1. AlAs2Ga2N(100) (#119), d_slab = 3.7 Å: PBEsol surface energy 0.55 J/m^2
2. intermetallic AgCuAl2(110) (#99), d_slab = 8.0 Å: MACE-MPA-0 (machine-learned potential) surface energy 0.92 J/m^2
3. B2 MgY(110) (#221), d_slab = 8.1 Å: SevenNet-0 (machine-learned potential) surface energy 0.61 J/m^2
4. vanadium niobium tantalum carbide (V2NbTa2C5) (#71), (010) slab, d_slab = 4.4 Å: PBE surface energy 1.52 J/m^2